free pair of neutral argon and bismuth atoms, lab energies for Bi on stationary Ar, classical scattering off the repulsive wall of the lowest electronic state found by scalar-relativistic r²SCAN (remark: not checked against measurements) => stopping cross section due to elastic nuclear collisions at 623 eV 852 eV Å², stopping cross section due to elastic nuclear collisions at 1869 eV 1530 eV Å², stopping cross section due to elastic nuclear collisions at 6231 eV 2670 eV Å², stopping cross section due to elastic nuclear collisions at 18694 eV 4080 eV Å²
gaseous In(CF3)3, name: tris(trifluoromethyl)indium by B2GP-PLYP-D3(BJ)//ωB97X-D3(BJ) (remark: not checked against measurements) => IP_vert 11.13 eV, adiabatic ionization energy 9.69 eV, vertical electron affinity (VEA) 1.42 eV, adiabatic electron affinity 2.43 eV, vertical electron detachment energy of the anion 3.50 eV
hydroxylated MgO(111), with 13.1 bridging OH per nm², Al atom (bonded to 3 Cl, and to 3 O of the surface) of intact adsorbed AlCl3, coverage 1.09 per nm² by r²SCAN+rVV10 => bond length d(Al-Cl) 2.27 Å, bond length between adsorbate Al and surface O 2.00 Å, z − z(top heavy atom of the adsorbate-free surface) 1.4 Å
gaseous MoF5(SH) by PBE0-D3(BJ) => shortest Mo–F bond distance between the central atom and a ligand 1.827 Å, largest Mo-F separation between central Mo and a ligand F 1.843 Å, coordination bond length Mo-S, central atom to ligand 2.337 Å, IAO atomic charge at the Mo centre 2.10 e, q_Bader(Mo), central atom 3.01 e
β-silicon nitride, complex of a B substitutional on Si and a P substitutional on Si, charge +1, spin 1/2, about C1 symmetry, nucleus: P with 4 N at 1.65 to 1.67 Å, part of the defect, 4.1 Å from the atom with the most spin by HSE06 (remark: the isotropic part lacks core polarization) => smallest-magnitude principal value of the ³¹P hyperfine tensor -3.46 MHz, intermediate-magnitude principal value of the ³¹P hyperfine tensor -4.34 MHz, ³¹P principal hyperfine coupling constant (largest in magnitude) -4.71 MHz
alpha-quartz SiO2 in P3221, Mg on Si's site next to Sn on Si's site, net spin 1 μB at charge -1 and 0 μB at charge -2, in a metastable form at charge -2 by HSE06 (remark: such values missed their lab check) => Franck–Condon relaxation energy in charge state -1 after a vertical transition from charge state -2 1.17 eV, Huang–Rhys factor S for relaxation in charge state -1 from the geometry of charge state -2 40, effective phonon frequency ħΩ for charge state -1 in the -1/-2 configuration coordinate diagram 22 meV, Franck–Condon relaxation energy in charge state -2 after a vertical transition from charge state -1 1.66 eV, Huang–Rhys factor S for relaxation in charge state -2 from the geometry of charge state -1 63, effective phonon frequency ħΩ for charge state -2 in the -1/-2 configuration coordinate diagram 22 meV
hydroxylated monoclinic HfO2(-111) slab carrying 2.3 bridging and 2.3 terminal OH groups per square nanometer, band of the S-C stretch of CH2 bonded to C and S (mixed with the rock of CH3 bonded to C; skeletal bend at Hf bonded to six O and S; one mode per cell) at the reacting site after the step OH* + EtSH → SEt* + H2O, supercell cross-section 1.3 nm² by r²SCAN+rVV10 (remark: such values missed their lab check in r2SCAN+rVV10; the product may have lower forms) => harmonic vibrational wavenumber ν̃ 664 1/cm, harmonic wavenumber after deuteration (H → D) 616 1/cm
GaN(0001), with three Cl for every four top Ga atoms, one impact of a neutral 25 eV Ne atom, incident along the normal, on a line that passes 1.42 Å from Cl 1.8 Å above the top and 0.16 Å from Ga 0.1 Å below the top, slab at 0 K, depths below the host's highest atom, negative above it by r²SCAN molecular dynamics (remark: one trajectory, not a mean) => ΔPE at 28.7 fs 7.22 eV, ΔPE at 33.6 fs 10.25 eV, ΔPE at 44.5 fs 13.01 eV, ΔPE at 68.6 fs 10.33 eV, ΔPE at 91.6 fs 10.28 eV, ΔPE at 105.5 fs 10.57 eV
Pt (platinum) in Fm-3m, free-standing (100) nanofilm (thickness 1.18 nm), [001] transport, 6 ML slab, 300 K by r²SCAN on rescaled PBEsol geometries (remark: not checked against measurements) => width-normalized ballistic conductance at ΔE_F = -0.2 eV 27.6 G₀/nm, width-normalized ballistic conductance at ΔE_F = -0.1 eV 25.6 G₀/nm, width-normalized ballistic conductance at ΔE_F = +0.1 eV 19.5 G₀/nm, width-normalized ballistic conductance at ΔE_F = +0.2 eV 18.5 G₀/nm
pseudomorphic Pd on bare TaC(100) by RPBE (remark: the same calculation in r2SCAN+rVV10 missed its lab check on wetting; this method wrongly makes the bulk metal magnetic) => energy change per atom on transferring metal from its unstrained bulk to monolayer 1 (negative when it wets) 0.09 eV, incremental formation energy per atom of layer 2 vs. unstrained bulk metal 0.02 eV, incremental formation energy per atom of layer 3 vs. unstrained bulk metal 0.10 eV, Δγ for the first monolayer, bulk-metal reference 0.14 J m⁻²
asymmetric 35° grain boundary (4 -7 7)/(-8 -3 3) in D022 Al3Ti by PBEsol + Landauer transport (remark: the same calculation in r2SCAN missed its lab check on pure metals' clean boundaries; a form of nearly equal energy has another resistance; without spin, though a magnetic state lies lower) => ASR (area-specific resistance) 2.38 fΩ m², R̄ (incident from (4 -7 7) grain) 55.0 %, R̄ (incident from (-8 -3 3) grain) 56.2 %, Landauer conductance divided by cross-sectional area 0.2336 ×10¹⁵ S/m²
gaseous NbCl5(PH3), name: pentachloro(phosphine)niobium by PBE0-D3(BJ)//ωB97X-D3(BJ) (remark: not checked against measurements) => IP_vert 10.12 eV, vertical electron affinity (VEA) 2.58 eV, adiabatic electron affinity 2.96 eV, vertical electron detachment energy of the anion 3.22 eV